First-principles data

crystal	symmetry	system	theory	remark	result
(111) surface of iridium carrying 1.0 F per nm² on the terrace	-	etch step *IrF3 + *F → IrF4(g) (the Ir is an adatom, and takes F from the terrace), 1.02 nm^2 surface supercell	r2SCAN+rVV10	a structure isn't fully relaxed	ZPE(TS) − ZPE(IS) -0.02 eV
(-111) facet of monoclinic HfO2 hydroxylated to 2.3 terminal and 2.3 bridging OH sites per nm²	-	band of the Hf-O stretch of OH bonded to two Hf (mixed with the skeletal bend at Hf bonded to two Cl and four O; one mode per cell) at the reacting site after the step O-HfCl3* + H2O → O-HfCl2(OH)* + HCl (earlier: HfCl4 binds at O-H and loses Cl as HCl), supercell cross-section 1.3 nm²	r2SCAN+rVV10	such values missed their lab check in r2SCAN+rVV10; the product may have lower forms; less sure, as it couples to atoms that were held	harmonic normal-mode frequency 438 cm-1; vibrational wavenumber in the harmonic approximation with hydrogen exchanged for deuterium 423 cm-1
free-standing β-Ga2O3 (100) slab (C2/m phase) with 6 cation layers	-	indexed on a 12.2 × 3.0 × 5.8 Å cell, 2×1 cell, with 1 × (O replaced by 2 Cl) on each face per 35 Å² cell	r2SCAN+rVV10	not checked against measurements	mean bond distance for surface chlorine with 1 nearest-neighbour cation 2.17 Å; average atoms-in-molecules (AIM) charge per surface Cl atom bonded to 1 cation -0.59 e; average metal–chlorine bond distance for surface Cl bonded to 3 cations 2.53 Å; average Bader charge on surface Cl atoms bonded to 3 cations -0.59 e; average metal–oxygen bond distance for surface O bonded to 3 cations 1.89 Å; average Bader charge on surface O atoms bonded to 3 cations -1.27 e
a-HfSiO4	-	reaction Si-O + H2O → Si-OH + H-O of one molecule with one Si-O bond, at one 1.65 Å bond picked for a low transition state, with the attacked Si bonded to 4 O, and the leaving O to 1 Si and 2 Hf at angles of 102° and 127° to the bond, in the product	r2SCAN+rVV10	a learned potential made the glass; other bonds change too; the attacked bond doesn't fully break	attacked-Si Bader charge 3.24 e; net Bader charge on the departing O -1.40 e; partial charge (Bader) on the molecule's O -1.43 e; transferred-H Bader charge 0.68 e
diamond cubic Si	Fd-3m	substitutional barium	DD-RSH-CAM	-	d_min(Ba–Si), q = -2 3.04 Å; displacement of Ba from the lattice site in charge state -2 1.20 Å
wurtzite ZnO(10-10) (initially clean) at a coverage of 1.5 HBr/nm²	-	removal of one surface atom as ZnBr2(g), 1.34 nm^2 surface supercell	HSE06//r2SCAN+rVV10	not checked against measurements; an upper bound	minimum removal energy over the sites sampled, any ligands coming from the surface 3.72 eV
gaseous CoOBr	-	name: bromooxocobalt	ωB97M-V//ωB97X-D3(BJ)	not checked against measurements; the double hybrid and the other functionals disagree; spin-contaminated	VIE 10.50 eV
V3B4	Immm	-	RPBE//rev-vdW-DF2	not checked against measurements	Gf at 200 °C (harmonic phonon calculation) -0.787 eV per atom; Gf at 300 °C (harmonic phonon calculation) -0.782 eV per atom; Gf at 400 °C (harmonic phonon calculation) -0.776 eV per atom